First-principles data

1. titanium mononitride (space group Fm-3m, no. 225), ordered alloy formed by replacing 1 out of every 8 Ti atoms with Ta, neutral Ti7TaN8 cell of symmetry Fm-3m: r²SCAN mean lattice parameter ⟨a⟩ (host-cell basis) 4.256 Å
2. Ru (space group P63/mmc), ordered alloy with Mo on 1 of 16 Ru sites, neutral Ru15Mo cell of symmetry P-6m2: RPBE mean lattice parameter ⟨a⟩ (host-cell basis) 2.741 Å, average lattice parameter c referred to the host unit cell 4.328 Å